r2SCAN, from the Fermi surface predicts that Au<sub>5</sub>CdAl<sub>2</sub> (space group Immm) has a mean plasma frequency of 6.78 eV. r2SCAN, from the Fermi surface predicts that cubic SrNbO<sub>3</sub> has a mean plasma frequency of 4.83 eV. r2SCAN, from the Fermi surface gives MoRe<sub>3</sub> (space group Fm-3m) a mean plasma frequency of 10.10 eV. r2SCAN, from the Fermi surface gives Mg<sub>2</sub>PtSi<sub>2</sub> (space group C2/m) a mean plasma frequency of 4.49 eV.